{"formula": "bare monoclinic HfO2(-111)", "case": "recoil ejection of Hf from the surface, kick 25° from the outward normal at a random open azimuth to the Hf atom, which has 6 Hf-O bonds to the surface and lies 0.91 Å below the highest atom, 1.31 nm² cell at 0 K", "xc": "r2SCAN molecular dynamics", "remark": "not checked against measurements; may be off, as the trajectory didn't conserve energy well", "outward kinetic energy left to the HfO2 once it has escaped (estimated after a recoil of 28.91 eV) [eV]": 0.25}